Simulation summary

At the Stillinger-Weber (force field) level, Hg₃Zn₂Te₅ (space group R3m) shows a C44 of 13.35 GPa, a VRH Poisson's ratio of 0.343, an aggregate compressional wave velocity VP of 3.088 km/s, a transverse wave speed cT in a polycrystalline solid of 1.510 km/s and a θD^el of 160.0 K.
According to r²SCAN, B_N in antiperovskite Cr₃PtN (sublattice concentration 1/8) (remark: doubtful: the cells may be in different spin or electronic states, so their differences needn't come from the stated change) has a total spin magnetic moment of the cell of 52.14 Bohr magnetons.
According to SevenNet-l3i5 (machine-learned potential), Ca₂Al₂SiGeO₈F₂ (space group C2) has a G_VRH of 65.93 GPa, a VRH-averaged elastic modulus E of 165.7 GPa, a Γ-point frequency of the computational cell's topmost phonon branch of 895.5 1/cm, an energy of mixing ΔE_mix (reference states: CaAlSiO₄F and CaAlGeO₄F, both in space group C2/c) of 3.517 meV atom⁻¹, a VRH Poisson's ratio of 0.257 and an aggregate compressional wave velocity VP of 7.462 km/s.
At the r²SCAN level, a (111) slab of WAl (space group Fd-3m) (10.8 Å thick layer) shows a surface energy per unit area of 2.28 J/m2.
At the r²SCAN level, K17CaSe18 (space group Cm) shows a cell parameter a of 14.84 angstrom, a b of 15.39 angstrom and a cell length c of 10.67 angstrom.
At the r²SCAN level, ZrSbSe (space group Immm) shows an average volume per atom of 23.6 Å³ per atom.
According to PET-OMat-S (machine-learned potential), NbCrMo (space group Imma) has a transverse wave speed cT in a polycrystalline solid of 2.388 km/s and a θD^el of 321.5 K.
At the PBEsol+DMFT level, TiCu₃ (space group Fm-3m) shows a maximum dynamically screened moment of a d shell in the paramagnetic state of 0.228 Bohr magnetons, a maximum equal-time d-shell moment of 1.694 Bohr magnetons and a mass enhancement factor of 1.166.
At the PET-MAD-S 1.6 (machine-learned potential) level, Sn_Al (next to 4 As) in Al₃As₂Sb (space group Pmn2₁) (sublattice concentration 1/12) shows a substitutional energy of 1.26 eV.
At the AM05 level, Ca₂MgAg₄Al₃ (space group P-4m2) shows a density of states within about 0.4 eV of the Fermi energy of 0.503 states/eV per atom.
At the GGA-PBEsol level, neutral v_Au (site 2 of 4) in YTiAu₆ (space group Pmm2) (32-atom supercell) shows a density of states within about 0.4 eV of the Fermi energy of 0.526 states/eV per atom.
According to r2SCAN+SOC, ZrTiSe₃Te (space group Pm) has a density of states within about 0.4 eV of the Fermi energy of 0.305 states/eV per atom.
At the HSE level, neutral v_As (site 1 of 3) in In₇As₅Sb₂ (space group Immm) (28-atom supercell) shows a density of states within about 0.4 eV of the Fermi energy of 0.339 states/eV per atom.
At the GGA-PBEsol level, a (110) film of PtZnIn (thickness ≈ 11 Å) shows a workfunction of 4.40 eV.
At the GGA-PBEsol level, Sc₃Ti₅N₈ (space group R-3m) shows a C33 of 506.8 GPa, a C44 of 206.0 GPa and a VRH Poisson's ratio of 0.207.
According to r2SCAN+SOC, a (100) film of PdPb₂ (thickness ≈ 14 Å, In substituted for the outermost Pb) has a workfunction of 4.08 eV.
At the HSEsol level, a sheet of TaW₂S₃Se₃ (space group Cm) (3-layer) shows a computed energy band gap of 0.00 eV.
At the AK13 level, Ru_Si in K2NiF4-type Ca₂SiO₄ (sublattice concentration 1/5) shows a total spin magnetic moment of the cell of 2 Bohr magnetons and a largest local magnetic moment (spin contribution) of 1.428 Bohr magnetons.
At the LAK level, As_Ru in CsCl-type RuSi (space group Pm-3m) (sublattice concentration 1/16) shows a density of states within about 0.4 eV of the Fermi energy of 0.207 states/eV per atom.
At the GGA-PBEsol level, a (110) slab of LiTaRuSi (space group F-43m) (19.1 Å thick layer) shows a surface energy per unit area of 2.40 J/m2.
At the r2SCAN+rVV10 level, the (111) surface of Y2Ni6B (space group Fm-3m) (4.5 Å film) shows a workfunction of 3.31 eV.
According to GGA-PBEsol, a (010) slab of In₃GaNAs₃ (space group Cm) (10.1 Å thick layer) has a surface energy per unit area of 0.44 J/m2.
At the LDA level, a (100) slab of PtCu₃ (space group I4/mmm) (7.4 Å thick layer) (remark: doubtful: it includes the strain energy of another functional's geometry) shows a surface energy per unit area of 2.09 J/m2.
According to TM, the (101) surface of MgZr4Cu (space group P4/mmm) (12.1 Å film) has a workfunction of 3.35 eV.
At the HSE level, PtAg₈ (space group I4/mmm) shows a ΔEf of -0.02 eV per atom.
According to EAM (force field), a (11-20) slab of PtPd₂Au (space group C2/m) (8.3 Å thick layer) has a surface energy per unit area of 1.78 J/m2.
At the GGA-PBEsol level, a sheet of InGa₂V₃C₃Ge₃ shows a computed energy band gap of 0.00 eV.
At the SOGGA level, CoRuP2 (space group P21/m) shows a density of states within about 0.4 eV of the Fermi energy of 0.480 states/eV per atom.
According to MS-PBEl, a (101) film of SrRuGa (~8 Å thick, indexed on the ordered crystal's axes, outermost Ga replaced by Al) has a workfunction of 3.58 eV.
According to BEEF-vdW, CaLaRh₄In₂ (space group P-6m2) (remark: doubtful: it includes the strain energy of another functional's geometry) has a ΔEf of -0.48 eV per atom.
According to LDA, a (100) slab of Zr₄Ag₃ (space group I4/mmm) (6.7 Å thick layer) has a workfunction of 3.21 eV.
According to HSE, La₄PtNiPd₂ (space group Pmm2) has a ΔEf of -0.88 eV per atom.